{"formula": "NbMo2C3", "sg": "P-62c", "xc": "LDA", "remark": "doubtful: it includes the strain energy of another functional's geometry", "energy of mixing from MoC and NbC in the P-6m2 structure [meV/atom]": 10.75}